{"compound": "AuAgSn2", "space_group": "Pmma", "method": "DFT (PBE)", "computed band gap [eV]": 0.00}